Calculated properties

Calculations on an Al4Co5Cr(110) slab in P4/mmm (8.0 Å thick) with r2SCAN (remark: doubtful) yield a WF of 4.75 eV.

Calculations on CoCaSb2 in P4/nmm with r2SCAN+rVV10 yield a near-Fermi-level density of states (DOS, window half-width ≈ 0.2 eV) of 0.475 states/eV per atom, a spin polarization ratio near the Fermi energy of 1.31 % and a largest single-site spin moment (m_max) of 1.035 Bohr magnetons.

Calculations on a MnAgSe2(11-20) slab in R3m (7.3 Å thick) with HISS (remark: not the ground state) yield a net magnetic moment μ of 1.00 Bohr magnetons per atom.

Calculations on Ni4Mo in C2/m with PET-OMat-S (machine-learned potential) yield a bulk elastic modulus of 202 GPa.

With TM, we obtain for Zr3TaSi2 in Fmm2 a near-Fermi-level density of states (DOS, window half-width ≈ 0.4 eV) of 0.463 states/eV per atom.

With r2SCAN, we obtain for an In2Ni6C(111) slab in Fm-3m (4.3 Å thick) a mean nearest-neighbour (NN) spacing of 2.067 angstrom, a distance between the top and bottom atomic planes of the slab of 2.938 angstrom and a min. internuclear distance of 1.883 angstrom.

Calculations on the (001) surface of Y2OS2 in P21/c (10.1 Å film) with HSE03 yield an ionization potential (IP) of 6.58 eV.

With BEEF-vdW, we obtain for ZrHf4N4 in I4/m a near-Fermi-level density of states (DOS, window half-width ≈ 0.4 eV) of 0.385 states/eV per atom.

With HSE06, we obtain for a Pd2TiZr(110) slab in P4/mmm (10.8 Å thick) (remark: doubtful: it includes the strain energy of another functional's geometry) a surface energy σ of 1.59 J/m².

Calculations on P8Se11S in P1 with PET-OMat-S+D3(BJ) (machine-learned potential) (remark: doubtful: it relaxed to a cell whose proportions differ from the given one's by over 8%) yield a formation enthalpy of -0.04 eV per atom.

Calculations on Pb substituting for Al in Ti3AlC in Pm-3m (1 in 8) with HSE06 yield a substitutional energy of 0.88 eV.

Calculations on Sb substituting for Ge (site 4 of 4) in Si5CGe4 in P1 (1 in 12) with PET-OMAD-S (machine-learned potential) yield a substitutional energy of 1.01 eV.

Calculations on a LaSr2Te3(11-20) slab in P-3m1 (9.2 Å thick) with r2SCAN yield a WF of 2.68 eV.

Calculations on a zinc-on-aluminum substitution in Al2CuIr in Fm-3m (substituted fraction x = 1/16) with SG4 yield a near-Fermi-level density of states (DOS, window half-width ≈ 0.4 eV) of 0.369 states/eV per atom.

Calculations on a lead-on-tin substitution in SnSrGeO5 in C2/c (substituted fraction x = 1/4) with RS-DDH+SOC yield a calculated widest band gap in the vicinity of the Fermi level of 4.861 eV and a calculated gap between the highest occupied and lowest unoccupied levels of 4.861 eV.

With r2SCAN, we obtain for a neutral P interstitial in CsMg4PAs2 in P4/mmm (32-atom cell, from the pure elements) a formation energy of 2.14 eV.

With DD-RSH-CAM, we obtain for Al6GaYN8 in P-42m a calculated widest band gap in the vicinity of the Fermi level of 4.762 eV and a calculated gap between the highest occupied and lowest unoccupied levels of 4.762 eV.

Calculations on the (110) surface of GaTaO4 in C2/m (10.8 Å film) with SCAN yield a conduction band minimum below the vacuum level of 3.12 eV.

Calculations on YLaMg4 in F-43m with HISS yield a near-Fermi-level density of states (DOS, window half-width ≈ 0.4 eV) of 0.765 states/eV per atom.

Calculations on MgCaSrP2 in Cmc2_1 with r2SCAN yield a unit cell dimension a of 4.271 angstrom, a unit-cell edge length b of 16.59 angstrom, a c lattice constant of 7.038 angstrom, a density of 2.849 g/cm3, a mean nearest-neighbour (NN) spacing of 2.737 angstrom and an average distance from Mg to its 4 nearest neighbors of 2.604 angstrom.

Calculations on Cu5Co3Ru2 in P-6m2 with OFR2 yield a near-Fermi-level density of states (DOS, window half-width ≈ 0.4 eV) of 0.761 states/eV per atom, a spin polarization ratio near the Fermi energy of -11.93 % and a largest single-site spin moment (m_max) of 1.443 Bohr magnetons.

Calculations on a β-iron monoboride(001) slab in Pnma (4.0 Å thick) with PET-OMat-S (machine-learned potential) yield a surface energy σ of 2.80 J/m².

With PBEsol, we obtain for a HgCd2Mg2Te5(100) slab in Imm2 (9.2 Å thick) an ionization potential (IP) of 5.46 eV.

Calculations on an aluminum-on-zinc substitution in ZnCa2SrO4 in Cmcm (substituted fraction x = 1/4) with optB88-vdW (remark: doubtful: it includes the strain energy of another functional's geometry) yield a substitutional energy of -1.91 eV.